Computed values

According to r²SCAN, hexagonal Hf₄AlC₂Sb (P-6m2) has a mean net atomic charge of Hf from Bader analysis of 1.62 e, a mean net atomic charge of Al from Bader analysis of -0.90 e, a mean net atomic charge of C from Bader analysis of -2.27 e and a mean net atomic charge of Sb from Bader analysis of -1.04 e. According to r²SCAN+rVV10, tetragonal BiIn₂Te₄ (I4/m) has a mean net atomic charge of Bi from Bader analysis of 0.63 e, a mean net atomic charge of In from Bader analysis of 0.82 e and a mean net atomic charge of Te from Bader analysis of -0.57 e. According to r²SCAN+rVV10, FeZnSb6 (C2/m) has a mean net atomic charge of Fe from Bader analysis of -0.03 e, a mean net atomic charge of Zn from Bader analysis of 0.23 e and a mean net atomic charge of Sb from Bader analysis of -0.03 e. At the r²SCAN level, orthorhombic YRh₄Ge₂ (Pnma) shows a mean net atomic charge of Y from Bader analysis of 1.75 e, a mean net atomic charge of Rh from Bader analysis of -0.58 e and a mean net atomic charge of Ge from Bader analysis of 0.28 e. At the r²SCAN level, tetragonal MgPdZn₂ (I4/mmm) shows a mean net atomic charge of Mg from Bader analysis of 1.59 e, a mean net atomic charge of Pd from Bader analysis of -1.22 e and a mean net atomic charge of Zn from Bader analysis of -0.18 e. At the r²SCAN level, orthorhombic CaYPt₂ (Amm2) shows a mean net atomic charge of Ca from Bader analysis of 1.38 e, a mean net atomic charge of Y from Bader analysis of 1.77 e and a mean net atomic charge of Pt from Bader analysis of -1.57 e. According to r²SCAN+U, monoclinic RbCuCrF₆ (C2) has a mean net atomic charge of Rb from Bader analysis of 0.94 e, a mean net atomic charge of Cu from Bader analysis of 1.48 e, a mean net atomic charge of Cr from Bader analysis of 2.07 e and a mean net atomic charge of F from Bader analysis of -0.75 e. At the r²SCAN level, tetragonal La₂Sc₂As₂O (I4/mmm) shows a mean net atomic charge of La from Bader analysis of 1.16 e, a mean net atomic charge of Sc from Bader analysis of 1.53 e, a mean net atomic charge of As from Bader analysis of -1.94 e and a mean net atomic charge of O from Bader analysis of -1.50 e. At the r²SCAN level, orthorhombic Ba₄GaSbO₈ (Cmmm) shows a mean net atomic charge of Ba from Bader analysis of 1.55 e, a mean net atomic charge of Ga from Bader analysis of 1.95 e, a mean net atomic charge of Sb from Bader analysis of 2.98 e and a mean net atomic charge of O from Bader analysis of -1.39 e. At the r²SCAN level, cubic Sc₃Co₆Si₂ (Im-3m) shows a mean net atomic charge of Sc from Bader analysis of 1.46 e, a mean net atomic charge of Co from Bader analysis of -0.51 e and a mean net atomic charge of Si from Bader analysis of -0.51 e. At the r²SCAN level, cubic NbAl₁₀ (Fd-3m) shows a mean net atomic charge of Nb from Bader analysis of -2.05 e and a mean net atomic charge of Al from Bader analysis of 0.21 e. At the r²SCAN level, monoclinic CaMg₂Ga₂N₄ (Cm) shows a mean net atomic charge of Ca from Bader analysis of 1.50 e, a mean net atomic charge of Mg from Bader analysis of 1.68 e, a mean net atomic charge of Ga from Bader analysis of 1.54 e and a mean net atomic charge of N from Bader analysis of -1.99 e. At the r²SCAN level, Mg2Al3B10 (P6/mmm) shows a mean net atomic charge of Mg from Bader analysis of 1.67 e, a mean net atomic charge of Al from Bader analysis of 2.37 e and a mean net atomic charge of B from Bader analysis of -1.04 e. At the r²SCAN level, Na4Pa3TaN8 (R-3m) shows a mean net atomic charge of Na from Bader analysis of 0.84 e, a mean net atomic charge of Pa from Bader analysis of 2.50 e, a mean net atomic charge of Ta from Bader analysis of 2.55 e and a mean net atomic charge of N from Bader analysis of -1.68 e. At the r²SCAN level, tetragonal FrBi₄F₁₃ (I-4) shows a mean net atomic charge of Fr from Bader analysis of 0.96 e, a mean net atomic charge of Bi from Bader analysis of 2.26 e and a mean net atomic charge of F from Bader analysis of -0.77 e. At the r²SCAN level, orthorhombic BaSrGaGe (Amm2) shows a mean net atomic charge of Ba from Bader analysis of 1.15 e, a mean net atomic charge of Sr from Bader analysis of 1.31 e, a mean net atomic charge of Ga from Bader analysis of -1.01 e and a mean net atomic charge of Ge from Bader analysis of -1.45 e.